rev-vdW-DF2 predicts that NH2NH adsorbed on the MeCp-precovered Rh(111) surface (1.9 MeCp/nm²) (1.57 nm² cell) has a q_ads (Bader) of -0.20 e, a ΔΦ_ads of -0.35 eV and a largest harmonic frequency of the adsorbed species of 3359 cm⁻¹.
HSE06-D3(BJ)//r2SCAN+rVV10 with a ωB97M-V cluster correction predicts that the etch step (*Si)(*SiF)2SiF + HCl(g) → (*Si)(*SiF)SiClF + *SiHF (HCl breaking the Si-Si chain bond) on Si(110), with one F on each top Si atom (1.25 nm² cell) (remark: r2SCAN+rVV10 missed its lab check on barriers) has an E(TS) − E(adsorbed reactants) of 2.19 eV, a relative TS energy (separated reactants = 0) of 1.99 eV, an activation energy of the reverse reaction of 1.88 eV and an E_a,overall (largest value of later-state energy minus earlier-state energy) of 2.19 eV.
r2SCAN ΔSCF on r2SCAN+rVV10 geometries gives a Si atom (bonded to N and 3 C) of intact adsorbed SiMe3(NMe2) on clean anatase-TiO2(101) slab (coverage 0.86 per nm²) (remark: its lab check passed, but had no case like this) a Si 2p3/2 BE (vs. E_vac of the adsorbate-free surface, one-point calibration to experiment) of 106.14 eV.
r2SCAN+rVV10 with HSE06 band edges gives Co_i in 2H-MoSe2 (No. 194) (in the growth that favours it most, with chemical potentials relative to the elements of 0 eV for Co) (remark: a lower state may be missing; not checked against measurements) a defect formation energy at the valence band maximum (q = +2) of 1.08 eV, a defect formation energy at the valence band maximum (q = +1) of 1.02 eV, a defect formation energy at the valence band maximum (q = 0) of 1.78 eV, a defect formation energy at the valence band maximum (q = -1) of 2.67 eV and a formation energy (E_F = E_g/2) of 1.71 eV.
ωB97M-V/SMD//B3LYP-D4 gives the second activated complex formed when an aqueous OH⁻ ion cleaves the germanium–silicon bond of the SiGe model compound GeH(SiH3)F-SiH3 (3 further explicit waters, etchant at 1 mol/L, associative path; at this point: Ge-Si breaks) a Ge–Si(leaving group) Wiberg bond index of 0.27, an IAO atomic charge at the Ge centre of 0.96 e and a partial charge on the leaving silicon from intrinsic atomic orbital analysis of -0.20 e.
r2SCAN + transition-state theory gives fluorine interstitial (F_i) in amorphous InGaZnO4 (mean over sites) (remark: a learned potential made the glass; not checked against measurements; a lower hop is often missed; one hop doesn't show how mobile it is) a log10 of the F hopping rate in s⁻¹ over the lowest barrier, charge state -1, at 100 °C of -1.3, a log10 of the F hopping rate in s⁻¹ over the lowest barrier, charge state -1, at 250 °C of 2.7 and a log10 of the F hopping rate in s⁻¹ over the lowest barrier, charge state -1, at 400 °C of 5.0.
ωB97M-V/SMD//B3LYP-D4 predicts that the second activated complex formed as H3PO4 breaks the Si–N bond of Si(NH2)3–NH2 (a cluster mimicking silicon nitride) in aqueous medium (1 further explicit water, etchant at 1 mol/L, associative path; at this point: Si-N breaks) has a Si–N(leaving group) Wiberg bond index of 0.07, an IAO atomic charge at the Si centre of 1.82 e and a partial charge on the leaving nitrogen from intrinsic atomic orbital analysis of -0.87 e.
r2SCAN ΔSCF on r2SCAN+rVV10 geometries gives a surface O atom (bonded to H, and to Si of the adsorbate; accepting 2 H bonds from O, donating an H bond to O; 1.4 Å above the adsorbate-free surface's top heavy atom) beside reacted SiMe3Cl (split into C3H10OSi (with OH from the slab, with no bond to the surface) and Cl (on Ga)) on GaN(0001) with OH (θ = 3/4) and H2O (θ = 1/4) coadsorbed on separate top-layer Ga atoms (coverage 0.95 per nm²) (remark: its lab check passed, but had no case like this; the slab has an unscreened polarization field; the surface is metastable, as it has a lower form; the slab's own field lowers the top's lines by roughly 0.2 eV against the substrate's; other products may be lower) an O 1s BE (vs. E_vac of the adsorbate-free surface, one-point calibration to experiment) of 536.58 eV.
LAK on r2SCAN geometries gives a Zn atom (bonded to 5 O; 2.46 Å from the defect) at an O vacancy holding two H (charge +2; as one H on metal and a hydroxyl; the missing O was bonded to 2 In and 1 Zn; nearest metals Zn at 1.8 Å, In at 2.2 Å, In at 2.5 Å, In at 3.4 Å and In at 3.4 Å) in amorphous indium-zinc oxide (5:1 In:Zn) (remark: such values missed their lab check; a learned potential made the glass) a ⁶⁷Zn quadrupole coupling constant (C_Q) of -35.7 MHz.
RPBE//r2SCAN+rVV10 predicts that the etch step CF4(g) → CF (on 3 Ta) + 3 F (each on 3 Ta) (CF4 breaking its C-F bond) on bare Ta(110) (1.23 nm² cell) (remark: not checked against measurements) has a forward activation barrier starting from the adsorbed reactant of 1.23 eV, a transition-state energy vs. reactants at infinite separation of 1.31 eV, an E_a,rev of 6.95 eV and an overall barrier height, max(E_j − E_i) for state j after state i of 1.31 eV.
ωB97M-V//r2SCAN+rVV10 predicts that the reaction Hf* + 4 F* + 3 H(Me2amd)(g) → Hf vacancy + HfF(Me2amd)3(g) + 3 HF(g) (Me2amd = N,N'-dimethylacetamidinate) at a top Hf atom (originally bonded to 6 F) on amorphous-state HfF4 (1.39 nm² cell) (remark: r2SCAN+rVV10 missed its lab check on which materials etch; one site of one small amorphous model) has a net reaction energy per atom removed of 4.14 eV.
ωB97M-V/SMD//B3LYP-D4 gives the process Si(NH2)3(NHSiH3) + H2O2 → NH3 + Si(NH2)2(OOH)(NHSiH3) in the aqueous phase (undissociated molecules at 1 mol/L in pure water, no explicit solvent) (remark: checked against only a few measurements) a Δ_rG(25 °C) of -36.3 kJ/mol and an electronic energy difference ΔE_el (products minus reactants) of -33.1 kJ/mol.